At the DFT-r2SCAN level, the F interstitial in orthorhombic iridium monosilicide in Pnma (stablest site, F sits on Si site and the ousted Si moves off-lattice, F surrounded by 1 Si and 1 Ir atoms, host Si shifted off lattice sites) shows a F vibrational energy ħω (lowest of three modes, frozen host lattice) of 20 meV, a second-lowest of the three local vibrational mode energies of F (host atoms fixed) of 41 meV and an energy of the highest of the three local vibrational modes of F in a frozen host lattice of 67 meV. According to DFT-r2SCAN, fluorine trapped by the aluminum vacancy in hexagonal AlTa₂C in P6₃/mmc (F with 2 Al and 2 Ta neighbors) has a F vibrational energy ħω (lowest of three modes, frozen host lattice) of 27 meV, a second-lowest of the three local vibrational mode energies of F (host atoms fixed) of 31 meV and an energy of the highest of the three local vibrational modes of F in a frozen host lattice of 45 meV.